compound  space group  method  magnetic moment [μB per atom]
LiNi₁₂O₁₃  R-3m  r2SCAN  0.0
Bi₄O₄TeCl₂  I4/mmm  r2SCAN  0.0
NbCu₃  Cmcm  r2SCAN  0.0
V₃MoN₄  P-4m2  r2SCAN  0.0
ZrBeP₂  I-42d  r2SCAN  0.0
SrPt₃O₄  Pm-3n  r2SCAN  0.0
Cu₂CdSiTeSe₃  Cm  r²SCAN+rVV10  0.0
Cu₂BeGeSe₄  I-42m  r2SCAN  0.0
YTc₄Si₂  Cmmm  r²SCAN+rVV10  0.0
SiTeSe  C2/m  r²SCAN+rVV10  0.0
Ru₂ZrGe  Fm-3m  r2SCAN  0.0
YRh(BO₃)₂  R-3  r2SCAN  0.0
EuPd3Se4  Pm-3n  r2SCAN  0.8
ScHf₂N₃  I4/mmm  r2SCAN  0.0
Tl2CuBrCl2  Cmmm  r2SCAN  0.0
Ca4Pb2Bi  I-42d  PBEsol  0.0